Calculated properties

We ran HSE06 on the (11-20) GaAlAsSb surface (P3m1) (6.3 Å thin film) and found that its ionization energy is 5.49 eV.
When a neutral B-site vacancy (V<sub>B</sub>) in B<sub>2</sub>NAs (P-4m2) (32-atom supercell, referenced to the pure elements) is calculated with PBE, the defect formation energy is -1.20 eV.